DFT results

AsSb2P3 (space group Cm)
functional: r2SCAN+D3(BJ)
energy relative to the composition-weighted average of AsP5 and AsSb5 in their Cm forms: 59.81 meV per atom